{"compound": "ordered In0.25Sc0.75N", "space_group": "Pmm2, no. 25", "method": "DFT-LDA", "volume [Å³ per atom]": 13.2}